Crystal	Symmetry	Functional	E_form [eV atom⁻¹]
Sc4AsS4	I4/m	SevenNet-0 (machine-learned potential)	-1.8